Computed values

Calculations on Zr4N5 (zirconium nitride) (space group C2/m) with DFT-PBEsol yield a G of 124 GPa and a tensile modulus of 312 GPa.

With the Boltzmann equation for a metal (on r2SCAN's electron-phonon coupling, with PBEsol's spin-orbit correction), we obtain for Os2O3Br4 (space group Pmmm) (spin-orbit: if heavy) a resistivity due to phonon scattering at room temperature, calculated with the r2SCAN functional and any correction for spin-orbit interaction of 25.16 uOhm cm, a lowest principal value of ρ_e-ph at room temperature from r2SCAN with any correction for spin-orbit interaction of 10.34 uOhm cm, a resistivity anisotropy ρ_max/ρ_min (r2SCAN, with any spin-orbit correction) of 777.90, an electronic mean free path ℓ at room temperature from r²SCAN, with any spin–orbit coupling correction included of 7.7 nm, a Drude relaxation time at room temperature (r2SCAN, with any spin-orbit correction) of 14.6 fs and a line resistivity at 8 nm linewidth and 300 K (square cross-section, r2SCAN with any spin-orbit coupling correction) of 11.4 uOhm cm.

Calculations on Ta8WOsSb2 (tantalum tungsten osmium antimonide) (space group Pmm2) with r2SCAN+rVV10 yield a volume per atom of 17.5 Å³/atom.

Calculations on BaLu2MnO5 (barium lutetium manganese oxide) (space group Pnma) with r2SCAN+U yield a heat of formation of -3.27 eV/atom.